{"compound": "Li3Mg5Ti14Si2O32", "space_group": "P1", "method": "r2SCAN+U", "enthalpy of formation [eV/atom]": -3.06}